Calculated properties

bixbyite In2O3 in Ia-3, Re on In's site, on the In site with 6 O neighbours at a mean 2.19 Å, net spin 1 μB at charge +3 and 2 μB at charge +2 by DD-r2SCAN (remark: the host also self-traps holes; such barriers missed their lab check, and real ones can be far lower) -> Marcus capture barrier (hole capture at charge +2) 0.15 eV
ZB gallium monoarsenide, S(As)–H(i) pair, net spin 0 μB at charge +2 and 1 μB at charge +1, in a metastable form at charge +1 by HISS (remark: one charge is never the lowest (negative U); the pair isn't bound at some charges; such barriers missed their lab check, and real ones can be far lower) -> Marcus capture barrier (electron capture at charge +2) 0.02 eV, classical capture barrier from the configuration-coordinate curves (hole capture at charge +1) 0.23 eV, Marcus capture barrier (hole capture at charge +1) 0.25 eV
wurtzite gallium mononitride in P63mc, No. 186, Mg(Ga)–V(Ga) pair, net spin 2 μB at charge -2 and 1 μB at charge -3 by hybrid DFT (HSE06) (remark: the pair isn't bound at some charges; such barriers missed their lab check, and real ones can be far lower) -> Marcus capture barrier (electron capture at charge -2) 0.07 eV, Marcus capture barrier (hole capture at charge -3) 1.03 eV
diamond cubic Si in Fd-3m, interstitial F next to interstitial O, net spin 1 μB at charge 0 and 0 μB at charge -1, in a metastable form at charge 0 by hybrid DFT (HSE06) (remark: one charge is never the lowest (negative U); from an extrapolated curve; such barriers missed their lab check, and real ones can be far lower) -> Marcus capture barrier (electron capture at charge 0) 0.16 eV, classical capture barrier from the configuration-coordinate curves (hole capture at charge -1) 0.00 eV, Marcus capture barrier (hole capture at charge -1) 0.01 eV
indium gallium zinc oxide (InGaZnO4) in P2/m, No. 10, Al(Ga)–V(Zn) pair, with its cations ordered, net spin 0 μB at charge 0 and 1 μB at charge -1, in a metastable form at charge 0 by DD-r2SCAN (remark: one charge is never the lowest (negative U); may be a broken-symmetry spin state; such barriers missed their lab check, and real ones can be far lower) -> Marcus capture barrier (electron capture at charge 0) 0.39 eV, Marcus capture barrier (hole capture at charge -1) 0.01 eV
quartz (silicon(IV) oxide) in P3221, No. 154, C(Si)–H(i) pair, net spin 0 μB at charge +1 and 1 μB at charge 0, in a metastable form at charge 0 by DD-r2SCAN (remark: one charge is never the lowest (negative U); one vibration describes it poorly; such barriers missed their lab check, and real ones can be far lower) -> Marcus capture barrier (hole capture at charge 0) 1.64 eV
anatase TiO2 in I41/amd, Co on Ti's site, net spin 3 μB at charge 0 and 4 μB at charge -1, in a metastable form at charge 0 by DFT (r2SCAN) (remark: the same atoms are lower as another defect; a lower electronic state was found; the carrier changes its orbital on the way; the host also self-traps holes; such barriers missed their lab check, and real ones can be far lower) -> Marcus capture barrier (hole capture at charge -1) 0.00 eV
monoclinic hafnium(IV) oxide in P21/c, No. 14, Sn(Hf)–Li(i) pair, net spin 0 μB at charge +1 and 1 μB at charge 0 by DFT (r2SCAN) (remark: one charge is never the lowest (negative U); the host also self-traps holes; from an extrapolated curve; such barriers missed their lab check, and real ones can be far lower) -> Marcus capture barrier (hole capture at charge 0) 1.53 eV
2H-tungsten(IV) sulfide, V(W) defect, net spin 0 μB at charge 0 and 1 μB at charge -1 by hybrid DFT (HSE06) (remark: the carrier changes its orbital on the way; such barriers missed their lab check, and real ones can be far lower) -> Marcus capture barrier (hole capture at charge -1) 0.07 eV
monoclinic ZrO2 in P21/c, N on O's site, on the O site with 3 Zr neighbours at a mean 2.09 Å, net spin 1 μB at charge +2 and 0 μB at charge +1, in a metastable form at charge +1 by HISS (remark: it has rearranged away from the named sites; one charge is never the lowest (negative U); the host also self-traps holes; such barriers missed their lab check, and real ones can be far lower) -> Marcus capture barrier (hole capture at charge +1) 0.25 eV
wurtzite zinc monoxide, V(Zn)–H(i) pair, net spin 2 μB at charge +1 and 1 μB at charge 0 by DD-r2SCAN (remark: the carrier changes its orbital on the way; such barriers missed their lab check, and real ones can be far lower) -> Marcus capture barrier (electron capture at charge +1) 0.86 eV, Marcus capture barrier (hole capture at charge 0) 0.00 eV
hexagonal germanium(IV) oxide, N(O) defect, net spin 1 μB at charge +2 and 2 μB at charge +1, in a metastable form at charge +1 by HISS (remark: it has rearranged away from the named sites; the same atoms are lower as another defect; a lower electronic state was found; such barriers missed their lab check, and real ones can be far lower) -> Marcus capture barrier (electron capture at charge +2) 0.22 eV, classical capture barrier from the configuration-coordinate curves (hole capture at charge +1) 0.46 eV, Marcus capture barrier (hole capture at charge +1) 0.14 eV
zircon-type hafnium(IV) silicate, Mn(Hf) defect, net spin 3 μB at charge 0 and 4 μB at charge -1 by DD-r2SCAN (remark: such barriers missed their lab check, and real ones can be far lower) -> Marcus capture barrier (hole capture at charge -1) 0.02 eV
periclase (magnesium monoxide), Pt(Mg) defect, net spin 0 μB at charge +2 and 1 μB at charge +1 by DFT (r2SCAN) (remark: the carrier changes its orbital on the way; such barriers missed their lab check, and real ones can be far lower) -> Marcus capture barrier (electron capture at charge +2) 0.68 eV, classical capture barrier from the configuration-coordinate curves (hole capture at charge +1) 0.03 eV, Marcus capture barrier (hole capture at charge +1) 0.02 eV
ordered Hf0.5Zr0.5O2 in Pc, No. 7, O(i) defect, net spin 0 μB at charge +2 and 1 μB at charge +1, in a metastable form at charge +1 by DD-r2SCAN (remark: one charge is never the lowest (negative U); the carrier changes its orbital on the way; the host also self-traps holes; from an extrapolated curve; such barriers missed their lab check, and real ones can be far lower) -> Marcus capture barrier (hole capture at charge +1) 0.20 eV
4H-carborundum in P63mc, No. 186, C(i)–O(i) pair, net spin 0 μB at charge +2 and 1 μB at charge +1 by DFT (r2SCAN) (remark: such barriers missed their lab check, and real ones can be far lower) -> Marcus capture barrier (electron capture at charge +2) 1.28 eV, classical capture barrier from the configuration-coordinate curves (hole capture at charge +1) 0.09 eV, Marcus capture barrier (hole capture at charge +1) 0.09 eV
beta-Ga2O3 in C2/m, vanadium (V, which isn't a vacancy) on Ga's site, on the Ga site with 6 O neighbours at a mean 2.00 Å, net spin 0 μB at charge +2 and 1 μB at charge +1, in a metastable form at charge +2 by DFT (r2SCAN) (remark: such barriers missed their lab check, and real ones can be far lower) -> Marcus capture barrier (electron capture at charge +2) 0.50 eV
zinc-blende Si0.5Ge0.5 in F-43m, No. 216, Ag(Si) defect, an ordered alloy, net spin 2 μB at charge +1 and 1 μB at charge 0 by hybrid DFT (HSE06) (remark: the spin is unsure; such barriers missed their lab check, and real ones can be far lower) -> Marcus capture barrier (hole capture at charge 0) 0.08 eV
beta-Si3N4 in P63/m, Ge on Si's site next to Ge on Si's site, net spin 1 μB at charge -1 and 0 μB at charge -2, in a metastable form at charge -1 by DD-r2SCAN (remark: it has rearranged away from the named sites; one charge is never the lowest (negative U); such barriers missed their lab check, and real ones can be far lower) -> Marcus capture barrier (electron capture at charge -1) 0.49 eV, Marcus capture barrier (hole capture at charge -2) 1.06 eV
zinc-blende InP in F-43m, Rh on In's site, net spin 1 μB at charge +1 and 2 μB at charge 0 by DFT (r2SCAN) (remark: the spin is unsure; such barriers missed their lab check, and real ones can be far lower) -> Marcus capture barrier (electron capture at charge +1) 0.40 eV, Marcus capture barrier (hole capture at charge 0) 0.14 eV
wurtzite aluminium nitride in P63mc, No. 186, Na(Al) defect, net spin 3 μB at charge +1 and 2 μB at charge 0 by DFT (r2SCAN) (remark: the spin is unsure; such barriers missed their lab check, and real ones can be far lower) -> Marcus capture barrier (hole capture at charge 0) 0.00 eV
C in Fd-3m, Be on C's site next to O on C's site, net spin 1 μB at charge +1 and 0 μB at charge 0 by hybrid DFT (HSE06) (remark: such barriers missed their lab check, and real ones can be far lower) -> Marcus capture barrier (hole capture at charge 0) 0.00 eV
zinc-blende boron nitride, C(N) defect, net spin 0 μB at charge +1 and 1 μB at charge 0 by DFT (r2SCAN) (remark: one charge would lose its carrier to a band; from an extrapolated curve; such barriers missed their lab check, and real ones can be far lower) -> Marcus capture barrier (hole capture at charge 0) 0.13 eV